SOGGA run on Ca4Mg in #9 finished: electronic density of states near the Fermi level (within about 0.4 eV) = 1.173 states/eV per atom
DFT-PBEsol run on Y2PdPtGa4Al8 in #139 finished: electronic density of states near the Fermi level (within about 0.4 eV) = 0.237 states/eV per atom, mixing enthalpy with respect to P4/mmm YPdGa2Al4 and P4/mmm YPtGa2Al4 = 0.937 meV/atom